formula  symmetry  system  theory  remark  surface formation energy [J/m^2]
Sc2SbS  Pnma  (110) surface plane  r²SCAN  -  0.96
HfTaC  Pnma  (001) surface plane  r²SCAN  -  2.83
σ-Ta2Al  -  (211) surface plane  r²SCAN  -  2.69
LaY5Cu4  P4/m  (130) surface  r²SCAN  -  1.07
ZnNiSi2O6  C2/c  (110) surface plane  r²SCAN+U  -  1.05
Cs2NaAsBr6  Fm-3m  (110) surface  r²SCAN+rVV10  -  0.25
Sc3ReO  Cmcm  (130) surface  r²SCAN  -  1.19
Ca5Al2Bi6  Pbam  (120) surface plane  r²SCAN+rVV10  -  0.53
MgZnO2  I-42d  (112) surface  r²SCAN  -  1.67
NiSeO4  Cmcm  (112) surface plane  r²SCAN+U  -  0.61
Cu4FeGe2S7  C2  (101) surface  r²SCAN  -  0.53
NiTeO3  Pnma  (001) surface  r²SCAN+U  -  0.43
BaAg2MnV2O8  P-3  (0001) surface plane  r²SCAN+U  may be polar  1.46
HfW  Pm-3m  (221) surface  r²SCAN  perhaps lowered by a distortion  2.28
Cu6CdFe2Sn3S12  I-4  (110) surface plane  r²SCAN  may be polar  0.48
SrGa2Al2  I4/mmm  (103) surface plane  r²SCAN  -  0.78
Nb3B2  P4/mbm  (111) surface  r²SCAN  -  3.17
PtGeS  Pca2_1  (010) surface plane  r²SCAN  -  0.76
ThGeO4  I4_1/a  (112) surface plane  r²SCAN  -  1.19
RaSc2F8  C2/m  (100) surface  r²SCAN  -  0.36
Nb8V  I4/mmm  (112) surface plane  r²SCAN  -  2.38
MgMnTiS4  Imma  (121) surface plane  r²SCAN  -  0.54
TmVO4  I4_1/amd  (100) surface plane  GGA-PBEsol  -  0.60
dhcp Pr  P6_3/mmc  (10-11) surface plane  r²SCAN  -  0.88